Calculated properties

melt-quenched amorphous InGaZnO4 (quench rate 3 K/ps), Ga atom (bonded to 4 O; 3.83 Å from the defect) at interstitial H (charge -1; as a hydroxyl; nearest metals Ga at 2.4 Å, Zn at 2.6 Å, Ga at 2.6 Å, In at 2.7 Å and In at 2.9 Å) / r²SCAN (remark: such values missed their lab check; a learned potential made the glass; metals trap two of the electrons, and in HSE06 such forms are almost never as stable as charge +1; includes a lasting rearrangement of the glass) / C_Q (e²qQ/h) of ⁷¹Ga: 21.7 MHz / electric-field-gradient (EFG) asymmetry η: 0.85